## adsorbed SiH$_3$Cl on Si-terminated TaSi$_2$(10$\bar{1}$2) carrying 7.9 pre-adsorbed Br per nm², 1.53 nm² cell
optB88-vdW//rev-vdW-DF2 results
remark: the same calculation in rev-vdW-DF2 missed its lab check on clean surfaces; the surface itself rearranges; an adsorbed state may be short-lived; the layer has a lower arrangement that the search missed; may include a further rebuilding of the surface
energy of adsorption (negative = exothermic): -0.35 eV

## initially bare cubic TaN(100), then modified (N replaced by 3 F: 2.6 per nm²), recoil ejection of F from the surface, kick along the outward normal to the F atom, which has 1 F-Ta bond to the surface and is outermost, 0.77 nm² cell at 0 K, one trajectory after a recoil of 6.487 eV
r2SCAN molecular dynamics results
remark: the fragment may still share charge with the slab where its flight was stopped
surface-normal KE of F (t = 6.93 fs): 4.99 eV
surface-normal KE of F (t = 15.22 fs): 3.25 eV
surface-normal KE of F (t = 23.66 fs): 2.25 eV
surface-normal KE of F (t = 35.86 fs): 1.60 eV
surface-normal KE of F (t = 49.9 fs): 1.29 eV

## gallium zinc oxide (amorphous, 1 Ga per 5 Zn), O atom (bonded to 1 Ga and 2 Zn at 1.81 to 1.95 Å), defect-free, quenched sample 6
r2SCAN with semicore states results
remark: such values missed their lab check; a learned potential made the glass
oxygen-17 quadrupolar coupling C_Q: 4.63 MHz

## 4H-SiC(0001) with each outermost Si capped by one OH, W atom (in F5W; bonded to 5 F, and to O of the surface) of the adsorbed product of the step O-H* + WF6 → O-WF5* + HF, coverage 1.02 per nm²
r2SCAN on r2SCAN+rVV10 geometries results
remark: an idealized termination; the product may have lower forms; less sure, as electrons probably drifted into a level that the hole pulls down
Bader charge of W with the core hole (hole charge included): 3.13 e
adsorbate Bader electron gain in the core-hole state (overstates charge transfer): 0.71

## rearranged form of amorphous HfO2 with F, then modified (O replaced by 2 F: 1.7 per nm²), recoil ejection of HfF from the surface, kick along the outward normal to the group HfF as a whole, which has 1 Hf-O and 6 Hf-F bonds to the surface and whose Hf lies 1.76 Å below the highest atom, 1.19 nm² cell at 0 K, one trajectory after a recoil of 16.27 eV, the departing fragment being the kicked atoms with any ligands that hung on them, less any that have broken away
r2SCAN molecular dynamics results
remark: may be off, as the trajectory didn't conserve energy well; a learned potential made the glass
normal-component kinetic energy of the leaving fragment at 143.41 fs: 3.91 eV
normal-component kinetic energy of the leaving fragment at 166.9 fs: 4.59 eV
normal-component kinetic energy of the leaving fragment at 193.82 fs: 4.09 eV

## IrSi (space group Pnma), tantalum diffusion by exchange with a vacancy, on Ir's site, paired with a vacancy of Ir, axes b < a < c
optB86b-vdW on r2SCAN geometries results
remark: not checked against measurements; an upper bound; activation energies built on it missed their lab check
migration energy along [010]: 3.09 eV
upper bound on the migration barrier within the (100) plane: 3.46 eV
upper-bound activation energy for migration in three dimensions: 3.56 eV
highest saddle-point energy for solute jumps, relative to the most stable solute–vacancy pair: 3.09 eV

## Al$_2$O$_3$-covered, arsenic-terminated In$_{0.5}$Ga$_{0.5}$As(001), As dangling bond (backed by one As, one Ga and one In) with O in place of the As (charge 0; 1.5 Å into the In0.5Ga0.5As from the interface; nearest its centre are O at 0.0 Å, As at 1.8 Å and In at 2.1 Å) in a stack
PBEsol on HSE06 geometries results
remark: atoms' shifts narrowly missed their lab check; one small model of the interface; the alloy is an ordered stand-in
defect-induced As 3d core-level binding-energy shift without final-state effects, for an individual atom 3.6 Å from the defect centre: 0.11 eV
defect-induced As 3d core-level binding-energy shift without final-state effects, for an individual atom 3.9 Å from the defect centre: -0.08 eV
defect-induced In 3d core-level binding-energy shift without final-state effects, for an individual atom 3.9 Å from the defect centre: -0.02 eV
defect-induced O 1s core-level binding-energy shift without final-state effects, for an individual atom 4.2 Å from the defect centre: -0.03 eV
defect-induced As 3d core-level binding-energy shift without final-state effects, for an individual atom 4.3 Å from the defect centre: 0.03 eV
defect-induced O 1s core-level binding-energy shift without final-state effects, for an individual atom 4.4 Å from the defect centre: -0.02 eV

## rutile GeO$_2$ (space group P4$_2$/mnm), mercury substitutional on germanium, charge 0, spin 1, about D2h symmetry, nucleus: O with 3 Ge at 1.87 to 1.89 Å, 4.37 Å from the atom with the most spin, mean of 2 alike
DFT-HSE06 results
site-projected net spin of p character (PAW sphere): 0.024 electrons

## amorphous In-Ga-Zn-O (In:Ga:Zn = 5:1:3), In atom (bonded to 6 O; 3.67 Å from the defect) at an O vacancy (charge 0; the missing O was bonded to 2 In and 2 Zn; nearest metals Zn at 1.5 Å, In at 1.9 Å, In at 2.0 Å, Zn at 2.9 Å and Zn at 3.5 Å)
HSE06 on r2SCAN geometries results
remark: such values missed their lab check, which had only other elements; a learned potential made the glass; the structure isn't a minimum in HSE06
indium-115 quadrupolar coupling C_Q: -251 MHz

## adsorbate-free Ti(0001) surface, ordered monolayer of the thiol C10H5F17S (R-SH → RS* + ½ H2, R = 1H,1H,2H,2H-perfluorodecyl), 2.25 molecules per nm², 1 per cell
rev-vdW-DF2 results
remark: not checked against measurements; r2SCAN+rVV10's magnetism here may be an artefact; without spin, though the layer may be magnetic
average reaction energy per adsorbate (uncoated surface and gas as reference, negative = favourable): -3.64 eV
SAM formation energy per area vs the unfunctionalized surface and gas-phase precursor (favorable when negative): -8.2 eV/nm²

## amorphous Ta2O5, reaction Ta-O + HCl → Ta-Cl + H-O of one molecule with one Ta-O bond, at one 1.89 Å bond picked for a low transition state, with the attacked Ta bonded to 5 O, and the leaving O to 2 Ta at an angle of 160° to the bond, with the molecule beside it, before it reacts
r2SCAN+rVV10 results
remark: a learned potential made the glass
Bader charge on the attacked Ta atom: 2.93 e
atoms-in-molecules (AIM) net charge of the leaving oxygen: -1.16 e
Bader charge on the Cl atom of the molecule: -0.39 e
Bader charge q(H) of the transferred atom: 0.38 e

## Ru interstitial in a-CaMgSi$_2$O$_6$, Fermi level at mid-gap
DFT-r2SCAN results
remark: not checked against measurements; a learned potential made the glass
energetically favoured charge state: 2 e